Calculated properties

* CoSi2, (223) surface, unreconstructed fluorite lattice, miscut from (111), terraces capped by a whole Si-Co-Si triple layer, third most favourable edge in PBEsol with chemical potentials halfway between their limits, 4-coordinate Co as the most undercoordinated atom, 1 Si atom missing per repeat compared with the bulk and terraces: LDA on rescaled PBEsol geometries (remark: not checked against measurements) γ_surf (chemical potentials midway between the pure elements' limits) 2.24 J/m²
* conversion of the ring species cyclo[CH2CH2CH2CH2CH2]* to cyclo[CH2CH2CH2CH2CH]* with release of H* onto Ru(10-15): RPBE//rev-vdW-DF2 (remark: not checked against measurements) reaction energy relative to isolated adsorbed species, without coadsorbate interactions -0.39 eV
* the reactant complex of the gas-phase insertion WOCl4 + SiCl2 → WO(SiCl3)Cl3, singlet: PBE0-D3(BJ)//ωB97X-D3(BJ) (remark: not checked against measurements) H_rel (298 K, separated reactants as zero) -39.6 kJ/mol
* OH-terminated wz-CoO(0001), 5.7 bridge-bonded OH per nm², a model for cobalt's native oxide, H2 adsorbed, cell footprint 1.40 nm²: r²SCAN+rVV10 nearest-neighbor distance from the molecule's H to surface Co 2.86 angstrom, adsorbate net charge from Bader analysis -0.01 e